PBEsol on r2SCAN geometries run on Zr on Cu's site in amorphous Cu50Ta50, mean over sites (remark: not checked against measurements; a learned potential made the glass; only 1 site gave a value; sites were chosen for an easy hop of the host's atom) finished: defect-pair binding energy with a neighbouring V_Cu (positive: attractive, negative: repulsive) = -0.01 eV, migration energy for exchange with a neighbouring Cu vacancy = 0.55 eV